Computed values

Crystal	Space group	Case	Theory	Remark	Result
antipolar o-HfO₂ (Pbca) with 3.12% Mg cation substitution compensated by 1.56% vacancies on the O sublattice	-	clamped to the polar phase's (001) plane at -3% biaxial strain, in its own lowest orientation, one quasi-random Hf31MgO63 cell	r2SCAN	not checked against measurements	shortest axis of the pseudocubic unit cell 4.877 angstrom; intermediate-length cell edge in the pseudocubic setting 5.082 angstrom; largest pseudocubic lattice parameter 5.271 angstrom
bare C54-phase TiSi₂(001)	-	reaction BuPO3H2 → C4H10O3P* + H* (by C-H scission; BuPO3H2 = butylphosphonic acid), 1.57 nm² cell	RPBE//r2SCAN+rVV10	not checked against measurements; other bonds change too; the slab has a lower form	reaction energy from the separated reactants to the adsorbed products 0.24 eV
Ru	P63/mmc	free-standing 0.21 nm thick (0001) film, 1 atomic layer	r2SCAN	magnetic here, unlike the bulk, perhaps spuriously	density of states at the Fermi level 1.09 states/(eV atom)
interstitial oxygen in amorphous indium gallium zinc oxide (In:Ga:Zn = 10:1:1)	-	at a site where it rests at charge 0 as a peroxide ion, with O bonded to In at 2.09 Å, In at 2.24 Å, and O bonded to Zn at 2.06 Å, In at 2.14 Å, Fermi level at the conduction band minimum, against ½O2	r2SCAN	a learned potential made the glass; not checked against measurements, and a related check on crystals missed; one site in one model	energy of formation for charge state 0 0.69 eV; energy of formation for charge state -2 -0.61 eV
β-silicon nitride	P6₃/m, no. 176	Oᵢ–Al(Si) center, charge 0, spin 1/2, about C1 symmetry, nucleus: Si with 4 N at 1.73 to 1.74 Å, 3.29 Å from the atom with the most spin	r2SCAN on HSE06 geometries	the isotropic part lacks core polarization	²⁹Si Fermi contact term 15.6 MHz; ²⁹Si dipolar hyperfine coupling T (A∥ = a_iso + 2T) -0.50 MHz
zinc-blende ZnS(110), with one H2S for each top Zn, a third of them split into SH and H	-	band of the S-H stretch of SH2 bonded to Zn (the 4th highest in wavenumber of 6 such; one mode per cell), 1.2 nm² cell	r2SCAN+rVV10	-	average bond length for the stretching mode 1.371 angstrom; longitudinal Cartesian force constant between the bonded atoms 19.7 eV/Å²
low quartz (silicon dioxide)	-	C(O), charge 0, spin 1, about C1 symmetry, nucleus: Si with 3 O at 1.61 to 1.62 Å and 1 C at 1.79 Å, 1.79 Å from the atom with the most spin, the higher in isotropic coupling's size of 2 such	HSE06	the isotropic part lacks core polarization	smallest-magnitude principal value of the ²⁹Si hyperfine tensor 27.7 MHz; ²⁹Si principal hyperfine coupling constant (intermediate in magnitude) 30.6 MHz; ²⁹Si HF tensor principal value Aii (largest in magnitude) 34.6 MHz
gas-phase dissociative electron attachment e⁻ + SiEtCl3 → SiCl3⁻ + C2H5	-	-	B2GP-PLYP-D3(BJ)//ωB97X-D3(BJ)	not checked against measurements	thermochemical threshold at 0 K 0.96 eV
a regular Ga-O bond near the interface of amorphous SiO2 on β-Ga2O3(-201)	-	0.0 Å into the β-Ga2O3 from interface 1, total charge 0, reaction: Ga-O + H2 → Ga-H + H-O	HISS + transition-state theory with a kT/h prefactor	one path at one site in one model; the bonds that change differ from those named; not checked against measurements	log10 kr (s⁻¹, ZPE-corrected, T = 125 °C) -0.5; log10 kr (s⁻¹, ZPE-corrected, T = 400 °C) 5.2
solid Ni(C6H9O2)2 (C6H9O2 has SMILES CC(=O)C(C)=C(C)[O-])	-	molecular crystal, space group P-1, 1 formula unit per primitive cell	rev-vdW-DF2	this method missed its lab check on differences between like compounds; melting and decomposition are ignored; this method overstates metal-organics' vapor pressures, on average over tenfold; a free molecule has an imaginary mode; this functional's sublimation energies depend on the pseudopotentials	decadic logarithm of the saturation pressure p_sat in Pa at 25 °C -5.5; decadic logarithm of the saturation pressure p_sat in Pa at 125 °C 0.2; decadic logarithm of the saturation pressure p_sat in Pa at 175 °C 2.1; decadic logarithm of the saturation pressure p_sat in Pa at 225 °C 3.6; T_sub at a vapor pressure of 1 Torr 449 K
antipolar Pbca HfO₂ with cation-site fractions of 12.5% Mo and 6.25% compensating vacancies	-	stress-free, one quasi-random Hf26Mo4O64 cell	r2SCAN+rVV10	-	V per cation 32.42 Å^3
indium gallium zinc oxide	R3m, no. 160	Mg(In), ordered model, charge +1, no free-carrier scattering, 1e20 defects/cm³, 300 K, relaxation-time approximation	HSE06 (partly with r2SCAN force constants) + T-matrix and Boltzmann transport	the same calculation in r2SCAN missed its lab check on dopants that give free carriers; the defect's scattering is probably a little low; the real, disordered material conducts heat much less well	vibrational frequency below which modes carry 50% of the phonon heat flux 1.4 THz; phonon mean free path Λ corresponding to a normalized cumulative thermal conductivity of 50% 230 nm
gas-phase reaction La(NHtBu)3 → La(NHtBu)2 + NHtBu	-	-	a collision-limit estimate on r2SCAN-D4//PBE0-D3(BJ)	not checked against measurements	common logarithm of an upper bound on the high-pressure-limit rate constant in s⁻¹ at 200 °C -17.6; common logarithm of an upper bound on the high-pressure-limit rate constant in s⁻¹ at 300 °C -10.8; common logarithm of an upper bound on the high-pressure-limit rate constant in s⁻¹ at 400 °C -6.1
the first intermediate in the aqueous cleavage of the Si-N bond of Si(NH2)2(OH)-NHSiH3 (a cluster model of silicon nitride) by HF2⁻	-	3 further explicit waters, etchant at 1 mol/L, associative path; at this point: adduct	ωB97M-V/SMD//B3LYP-D4	-	Wiberg index of the scissile Si–N bond to the leaving group 0.75; q_IAO(central Si) 1.81 e; leaving-nitrogen IAO charge -1.19 e; Si-F Wiberg bond order (new bond) 0.47
wurtzite GaN with La on 33.3% of the cation sites	-	(0001) film at -3% biaxial strain, one quasi-random Ga32La16N48 cell, single domain	r2SCAN	not checked against measurements; functionals disagree widely	piezoelectric stress constant e33 -0.39 C/m2
gas-phase reaction e + CH₂CN → CHCN + H⁺ + 2e	-	parent molecule: cyanomethyl radical	r2SCAN-D4//ωB97X-D3(BJ)	not checked against measurements	thermochemical threshold at 0 K 17.81 eV
free-standing HfO₂ slab (parent phase: polar orthorhombic Pca21, orientation: (010), cation layers: 6)	-	polar axis c, at -1.5% biaxial strain, bare	r2SCAN on r2SCAN+rVV10 geometries	not checked against measurements	surface energy γ (mean of both faces, relative to the equally strained crystal) 2.13 J/m^2; energy difference ΔE relative to the undeformed monoclinic (P21/c) bulk crystal 656.8 meV per cation; excess energy of the equally strained parent bulk over the zero-strain bulk monoclinic polymorph (P21/c) 89.7 meV per cation; abs(E_vac(top face) − E_vac(bottom face)) 0.00 eV
short-circuited IrAl(110)/wurtzite AlN(0001)/IrAl(110) capacitor	-	8 cation planes thick, CsCl-type IrAl strained to fit the film, abrupt single-domain model, polarized from bottom to top, with one N moved from the film's outermost layer into the electrode at the bottom interface, one per 83 Å², neutral cell, planes counted from the interface that the polarization points away from	r2SCAN+rVV10	not checked against measurements; the electrode is strained by up to 5.8%; an electrode reconstructed	Fermi-level density of states of cation layer 1 0.0088 per eV per cation; Fermi-level density of states of cation layer 2 0.00073 per eV per cation; Fermi-level density of states of cation layer 3 6.3e-05 per eV per cation; Fermi-level density of states of cation layer 4 1.3e-05 per eV per cation; Fermi-level density of states of cation layer 5 3.5e-05 per eV per cation; Fermi-level density of states of cation layer 6 0.00029 per eV per cation
the gas-phase reaction ZnMeF → ZnF + Me	-	-	a collision-limit estimate on ωB97M-V//PBE0-D3(BJ)	not checked against measurements	common logarithm of an upper bound on the high-pressure-limit rate constant in s⁻¹ at 200 °C -17.7; common logarithm of an upper bound on the high-pressure-limit rate constant in s⁻¹ at 300 °C -11.5; common logarithm of an upper bound on the high-pressure-limit rate constant in s⁻¹ at 400 °C -7.1
gas-phase reaction Si2Cl6 → 2 SiCl3	-	-	a collision-limit estimate on ωB97M-V//PBE0-D3(BJ) with Lindemann falloff	not checked against measurements	log k upper limit (base 10, k in s⁻¹) at 300 °C and 100 Pa N₂ -9.8
AlH* → Al* + H* on W(110)	-	-	RPBE//rev-vdW-DF2	-	barrier height from the adsorbed reactant to the transition state 0.04 eV
amorphous In-Ga-Zn oxide (In:Ga:Zn = 4:2:3)	-	In atom (bonded to 5 O; 3.05 Å from the defect) at an O vacancy holding two H (charge +2; as one H on metal and a hydroxyl; the missing O was bonded to 3 In; nearest metals In at 2.1 Å, In at 2.5 Å, Zn at 2.8 Å, In at 2.9 Å and Zn at 3.4 Å)	LAK on r2SCAN geometries	such values missed their lab check, which had only other elements; a learned potential made the glass	quadrupole coupling constant C_Q of ¹¹⁵In 313 MHz
the gas-phase dissociative ionization e⁻ + GaBr3(C2H4) → GaBr2(C2H4) + Br⁺ + 2 e⁻	-	-	B2GP-PLYP-D3(BJ)//ωB97X-D3(BJ)	not checked against measurements	thermochemical threshold at 0 K 15.21 eV
reaction Mo(cyclo[C(CHCH3)CHCHCHCHCH])(PhEt)* → Mo(PhEt)* + cyclo[C(CHCH3)CHCHCHCHCH]* on Mo(110)	-	PhEt: ethylbenzene	optB88-vdW//rev-vdW-DF2	the same calculation in rev-vdW-DF2 missed its lab check; the barrier may be far too high, as the path may not begin at the reactant's lowest pose	barrier height from the adsorbed reactant to the transition state 0.53 eV
amorphous 1:4:1 indium-gallium-zinc oxide	-	O atom (bonded to 2 In, 1 Ga and 1 Zn; 3.58 Å from the defect) at an O vacancy holding one H (charge -1; as H on metal; the missing O was bonded to 1 In and 2 Ga; nearest metals Ga at 1.4 Å, In at 1.9 Å, Ga at 2.1 Å, In at 3.4 Å and Ga at 3.5 Å)	LAK on r2SCAN geometries	such values missed their lab check; a learned potential made the glass; metals trap two of the electrons, and in HSE06 such forms are almost never as stable as charge +1	nuclear quadrupole coupling constant C_Q of ¹⁷O -3.49 MHz
brookite TiO2 with 2 Ce for Ti in 8 formula units	-	one quasi-random cell, stress-free	PBEsol	the same calculation in r2SCAN+rVV10 missed its lab check; the rutile cell is partly reconstructed; these methods wrongly put other TiO2 phases below rutile; the brookite cell's phonons weren't tested	relative energy (rutile = 0) -51.5 meV per formula unit
I substituting for one Si atom at a depth of 4.4 Å in Co/Si-terminated CoSi(100)	-	-	RPBE on rescaled rev-vdW-DF2 geometries	the same calculation in rev-vdW-DF2 missed its lab check on pure metals; the clean slab may be magnetic	incorporation energy of I in place of Si (I supplied by gaseous HI minus ½ H₂, displaced atom going to crystalline Si) 5.91 eV
Hf-doped wurtzite AlN with Hf on 18.8% of cation sites and charge-compensating vacancies on 6.25% of cation sites	-	stress-free, one quasi-random Al36Hf9N48 cell	r2SCAN+rVV10	not checked against measurements	a 3.218 angstrom; c 4.944 angstrom
gas-phase dissociation SiF3(NHMe) → SiF3 + NHMe	-	-	CCSD(T)//ωB97X-D3(BJ)	not checked against measurements	bond cleavage energy at 0 K 4.85 eV
gas-phase ligand exchange SiCl4 + Al(N(CH3)2)3 → SiCl3N(CH3)2 + Al(N(CH3)2)2Cl	-	-	PW6B95-D3(BJ)//ωB97X-D3(BJ)	not checked against measurements	heat of reaction ΔH at 298 K -71.2 kJ mol⁻¹
Be-substituted wurtzite ZnO (8.33% cation-site substitution)	-	stress-free, one quasi-random Zn44Be4O48 cell	HSE06	not checked against measurements	thickness-mode electromechanical coupling coefficient kt² 6.3 %
reaction NH* + O* → OH* + N* on Al-terminated γ-TiAl(110)	-	-	harmonic transition-state theory on rev-vdW-DF2	this method missed its lab check on barriers	log10 of the forward rate coefficient in s⁻¹ per surface site at 200 °C, for unit coverages of the reactants 1.0; log10 of the forward rate coefficient in s⁻¹ per surface site at 300 °C, for unit coverages of the reactants 3.1; log10 of the forward rate coefficient in s⁻¹ per surface site at 400 °C, for unit coverages of the reactants 4.6; log₁₀(k_−1/s⁻¹), reverse step, per site with θ = 1 for each reacting adsorbate, T = 300 °C 8.5